First-principles data

- amorphous In-Ga mixed oxide with a molar In-to-Ga ratio of 1:1, In atom (neighbours O at 2.09, 2.11, 2.11, 2.19 and 2.34 Å; nearest metal In at 3.05 Å; 2.17 Å from the defect) at an O vacancy (charge +1; the missing O was bonded to 2 In and 1 Ga; nearest metals Ga at 2.0 Å, In at 2.1 Å, In at 2.2 Å, Ga at 3.7 Å and In at 3.7 Å): HSE06 on r2SCAN geometries (remark: a learned potential made the glass; this form is never the stable one in HSE06) s-projected atomic spin population (PAW sphere) 0.020 electrons, α minus β p-electron population in the atom's PAW sphere 0.015 electrons, local d spin magnetization in the PAW sphere 0.005 electrons
- aqueous [Ni(C2H4NO2)(OH)(H2O)3], octahedral, triplet, ligand bound by 1 amine N and 1 carboxyl O; ligand, in any protonation state: glycinate: ωB97M-V/SMD//B3LYP-D4 with 12 explicit outer waters summed IAO partial charge of the outer waters -0.14 e
- the gas-phase dissociation Hf(NMe2)3(OH)⁺ → Hf(NMe2)2(OH)⁺ + NMe2: ωB97M-V//ωB97X-D3(BJ) (remark: not checked against measurements) ΔE$_{diss}$(0 K) 2.58 eV
- gaseous GaFCl2, name: dichlorofluorogallium: ωB97M-V//ωB97X-D3(BJ) Cl 3p character of the orbital vacated on vertical ionization 99 %, rms radius of the hole orbital for vertical ionization 2.1 Å
- P42/nmc tetragonal HfO$_{2}$:(Nb,N), Nb on 6.25% of cation sites, N on 3.12% of anion sites, fully relaxed Hf$_{30}$Nb$_{2}$O$_{62}$N$_{2}$ supercell, one special quasi-random structure: r2SCAN+rVV10 (remark: the cell is held, and may deform if free) effective polar optical phonon frequency 157 cm⁻¹
- CH$_{3}$CH$_{2}$CH$_{2}$C_ads on ruthenium (10-11): rev-vdW-DF2 (remark: this method missed its lab check) E$_{f}$ (vs. CH$_{4}$(g), H$_{2}$(g)) 1.49 eV
- amorphous Ga-Zn mixed oxide with a molar Ga-to-Zn ratio of 5:1, O atom (bonded to 3 Ga; 2.08 Å from the defect) at interstitial H (charge -1; as a hydroxyl; nearest metals Ga at 2.6 Å, Zn at 2.7 Å, Ga at 3.1 Å, Ga at 3.2 Å and Ga at 3.3 Å): HSE06 on r2SCAN geometries (remark: such values missed their lab check; a learned potential made the glass; metals trap two of the electrons, and in HSE06 such forms are almost never as stable as charge +1; includes a lasting rearrangement of the glass) oxygen-17 quadrupolar coupling C_Q 3.00 MHz
- Ta(HCl)(NH)Cl$_{2}$/ε-TaN(10-11) (N-terminated surface): rev-vdW-DF2 (remark: some starts fell apart, so it may be short-lived) Bader charge on the adsorbate (net) -0.62 e, ΔΦ (after minus before adsorption) at one adsorbate per 1.12 nm² -0.38 eV, wavenumber of the stiffest harmonic adsorbate mode 3314 cm⁻¹
- non-crystalline In–Ga–Zn oxide with [In]:[Ga]:[Zn] = 2:2:1, O atom (bonded to 1 In, 2 Ga and 1 Zn; to 1 In and 2 Ga without the defect; 3.43 Å from the defect) at interstitial H (charge -1; as H on metal; nearest metals Ga at 1.6 Å, In at 2.7 Å, Zn at 2.8 Å, In at 3.1 Å and Ga at 3.5 Å): DFT (r2SCAN) (remark: such values missed their lab check; a learned potential made the glass; usually not the lowest form at this charge; includes a lasting rearrangement of the glass) oxygen-17 quadrupolar coupling C_Q 3.07 MHz, EFG tensor asymmetry 0.30
- AsH$_{3}$ on an unpassivated Ge(100) wafer surface, p(2×2) with buckled dimers, coverage 0.78 per nm², reacted: split into AsH2 (on Ge) and H (on Ge), 1 As-H bond opened: HSE06-D3//r2SCAN+rVV10 (remark: the same calculation in r2SCAN+rVV10 missed its lab check; other products may be lower) energy of reactive adsorption from the gas phase, negative for exothermic adsorption -1.62 eV
- c-diindium trioxide, O-site N, charge 0, spin 1/2, about C1 symmetry, nucleus: In with 5 O at 2.10 to 2.21 Å and 1 N at 2.48 Å, 2.48 Å from the atom with the most spin: hybrid DFT (HSE06) (remark: the isotropic part lacks core polarization) A$_{iso}$(¹¹⁵In) -191 MHz, anisotropic ¹¹⁵In hyperfine interaction constant b (A∥ = a + 2b) 16.5 MHz
- wurtzite-structure AlN containing 8.33 at.% magnesium and 8.33 at.% titanium relative to total cations, fully relaxed Al$_{40}$Mg$_{4}$Ti$_{4}$N$_{48}$ supercell, one special quasi-random structure: r2SCAN+rVV10 mean Born effective charge of N, ⊥ c -2.58 e, mean Z*$_{∥}$(N), parallel to c -2.78 e
- non-crystalline In–Ga–Zn oxide with [In]:[Ga]:[Zn] = 3:1:1, O atom (neighbours In at 2.18 Å (which has 5 O), In at 2.22 Å (5 O), In at 2.36 Å (6 O), In at 2.39 Å (5 O); 2.61 Å from the defect) at an O vacancy holding one H (charge +1; as H on metal; the missing O was bonded to 3 In and 1 Ga; nearest metals Ga at 2.0 Å, In at 2.3 Å, In at 2.4 Å, In at 2.5 Å and In at 2.9 Å): DFT (r2SCAN) (remark: such values missed their lab check; a learned potential made the glass) oxygen-17 quadrupolar coupling C_Q 2.01 MHz, EFG tensor asymmetry 0.20
- clean (100) surface of silicon with buckled dimers in a p(2×2) arrangement, one impact of a neutral 50 eV Ar atom, incident at 75° from the normal, on a line that passes 0.90 Å from Si at the top and 1.96 Å from Si 0.7 Å below the top, slab at 0 K, depths below the host's highest atom, negative above it: r2SCAN molecular dynamics (remark: one trajectory, not a mean) projectile–nearest-atom separation at 112.8 fs 3.89 Å
- InGaZnO$_{4}$ (amorphous, low density, 4.75 g/cm³), Ga atom (bonded to 4 O; 1.97 Å from the defect) at an O vacancy (charge 0; the missing O was bonded to 2 In, 1 Ga and 1 Zn; nearest metals Ga at 2.0 Å, Zn at 2.5 Å, In at 2.6 Å, In at 2.9 Å and Zn at 3.3 Å): HSE06 on r2SCAN geometries (remark: such values missed their lab check; a learned potential made the glass) gallium-71 quadrupolar coupling C_Q 21.4 MHz
- the gas-phase reaction InMe2(NEt2) → InMe2(NHEt) + C2H4: transition-state theory on ωB97M(2)//PBE0-D3(BJ) (remark: not checked against measurements) common logarithm of the unimolecular rate coefficient in the high-pressure limit (s⁻¹), 200 °C -15.9, common logarithm of the unimolecular rate coefficient in the high-pressure limit (s⁻¹), 300 °C -10.7, common logarithm of the unimolecular rate coefficient in the high-pressure limit (s⁻¹), 400 °C -7.1
- wurtzite Ga$_{0.75}$Sc$_{0.25}$N with 16.7% In on the cation sublattice, fully relaxed Ga$_{28}$Sc$_{12}$In$_{8}$N$_{48}$ supercell, one special quasi-random structure: r2SCAN+rVV10 (remark: not checked against measurements) k_t² 7.5 %
- Cu2O(100) with 5.6 bridging OH per nm² (a model of copper's native oxide), full inhibitor layer of aniline (bound by aniline + OH* → C6H6N* + H2O), 1.43 nm² cell, 4.2 molecules per nm²: r2SCAN+rVV10 (remark: this method missed its lab check on layers' densities and losses) mean ΔE$_{rxn}$ per molecule -0.43 eV, reaction energy for re-adsorption of the most weakly bound molecule -0.53 eV
- zinc-blende aluminum monophosphide (space group F-43m), P-site H, neutral charge state, relaxed off-site H, interstitial-vacancy-like configuration: HSE06 (partly with r2SCAN force constants) + T-matrix and Boltzmann transport (remark: the same calculation in r2SCAN missed its lab check) number density of defects degrading the 300 K lattice thermal conductivity by 10% 4e+18 cm⁻³, number density of defects degrading the 300 K lattice thermal conductivity by 50% 5.3e+19 cm⁻³
- TiCp2Me2 adsorbed on hydroxylated α-Al2O3(0001), with 15.3 bridging OH per nm², adsorbed as the whole molecule, 0.73 per square nanometre: r2SCAN+rVV10 substrate deformation energy E$_{def}$,sub 0.02 eV, adsorbate preparation energy 0.02 eV, interaction energy of adsorbate and substrate frozen in their adsorbed geometries -0.90 eV, dispersion component of the adsorption energy from the nonlocal correlation functional -0.51 eV
- bare (-111) surface of monoclinic ZrO$_{2}$, surface O atom (bonded to 2 Zr, and to Cl of the adsorbate; 0.1 Å above the adsorbate-free surface's top heavy atom) beside reacted Cl2 (split into Cl (on O) and Cl (on Zr)), adsorbed at an areal density of 0.75/nm²: r2SCAN on r2SCAN+rVV10 geometries (remark: other products may be lower; less sure, as electrons probably drifted into a level that the hole pulls down) final-state Bader charge of O, including the core-hole charge -0.58 e
- Ca-substituted perovskite SrHfO$_{3}$ (2 Ca on Sr sites per 8 formula units), unstressed P21/m structure, one quasi-random configuration, a ≤ b ≤ c in pseudocubic notation: DFT (LDA) (remark: the same calculation in PBEsol on the r2SCAN+rVV10 structure missed its lab check) ε$_{∞}$ along a 4.44, ε$_{∞}$ (E ∥ b) 4.46, cc component of the high-frequency dielectric tensor ε$_{∞}$ 4.50
- wurtzite AlN with Si replacing Al at the 180° domain wall on (10-10), IDB* (zigzag), biaxial (0001) strain of -2%, defect charge state +1, areal density on the wall 1/(92 Å²), wall motion with no bowing or kinks allowed: LDA on r2SCAN+rVV10 geometries (remark: not checked against measurements) domain-wall motion barrier without the defect, for the same wall area 3.702 eV
- C-substituted perovskite SrTiO$_{3}$ (1 C on Ti sites per 4 formula units), stress-free, space group P1, pseudocubic axes a ≤ b ≤ c: DFT (LDA) (remark: not checked against measurements) cell length a 3.858 Å, b-axis length 3.877 Å, c-axis length 3.890 Å, V$_{cell}$/Z 58.11 Å^3, average bond angle at anions shared by neighboring octahedra 159.0 degrees, max. cell-angle deviation from 90° 2.1 degrees
- CH$_{3}$OH* decomposition to CH$_{3}$* + OH* on an Al-terminated γ-TiAl(110) slab: rev-vdW-DF2 (remark: this method missed its lab check; the program warned about an electronic state) activation barrier relative to the adsorbed reactant 1.07 eV, transition-state energy relative to the gas-phase reactant 0.35 eV
- SiHMe3 adsorbed on bare C54-TiSi2(001), adsorbed as the whole molecule, 0.64 per square nanometre: r2SCAN+rVV10 (remark: the thin slab distorts; the surface is metastable, as it has a lower form; at best metastable, as a reacted form is lower in r2SCAN+rVV10) substrate deformation energy E$_{def}$,sub 0.01 eV, adsorbate preparation energy 0.05 eV, interaction energy of adsorbate and substrate frozen in their adsorbed geometries -0.95 eV, dispersion component of the adsorption energy from the nonlocal correlation functional -0.32 eV
- non-crystalline In–Ga–Zn oxide with [In]:[Ga]:[Zn] = 2:1:2, O atom (of a hydroxyl; neighbours Zn at 2.09 Å (which has 4 O), In at 2.19 Å (6 O), In at 2.20 Å (6 O); H at 0.998 Å; 1.0 Å from the defect) at interstitial H (charge +1; as a hydroxyl; nearest metals In at 2.6 Å, Zn at 2.7 Å, In at 2.7 Å, In at 2.7 Å and In at 2.8 Å), spectrum broadened by 1 eV, photon energies calibrated using the experimental ZnO peak: r2SCAN with a full core hole (remark: not checked against measurements; a learned potential made the glass) O K-edge XANES peak height (absolute cross section, peak 1 of 2) 0.63 Mb, σ$_{peak}$ (O K-edge, 2nd of 2 peaks) 1.55 Mb
- AlH3(N(CH3)3) adsorbed on Al-terminated θ-CuAl2(001) precovered with 2.2 dmap per nm², 1.83 nm² cell, dmap: 1-dimethylamino-2-propoxide: r2SCAN+rVV10//rev-vdW-DF2 (remark: the same calculation in rev-vdW-DF2 missed its lab check on clean surfaces; the surface itself rearranges) ΔE$_{ads}$ (negative for stable adsorption) -1.25 eV
- the gas-phase dissociative ionization e⁻ + La(NH2) → La⁺ + NH2 + 2 e⁻: ωB97M-V//ωB97X-D3(BJ) (remark: not checked against measurements; an atom's spin-orbit lowering may be too small) thermodynamic energy threshold E$_{thr}$ at 0 K 9.57 eV
- gas-phase ion-pair formation e⁻ + Hacac → CH3C(O)CHC(CH2)OH⁺ (rearranged) + H⁻ + e⁻, parent molecule: acetylacetone (enol): CCSD(T)//ωB97X-D3(BJ) (remark: not checked against measurements) thermodynamic energy threshold E$_{thr}$ at 0 K 11.71 eV
- SiIN(C(CH3)(NCH3))(CH3) adsorbed on Sc/Si-terminated ScSi(010) (axes c < a < b): rev-vdW-DF2 (remark: this method missed its lab check; the program warned about an electronic state; some starts fell apart, so it may be short-lived) formation energy with respect to gaseous CH$_{4}$, NH$_{3}$, SiH$_{4}$, HI and H$_{2}$ 0.99 eV
- unimolecular dissociation pathway Ge(SiH$_{3}$)$_{2}$⁻ → SiH$_{3}$⁻ + Ge(SiH$_{3}$) in vacuum: ωB97M-V//ωB97X-D3(BJ) (remark: not checked against measurements) ΔE$_{diss}$(0 K) 2.98 eV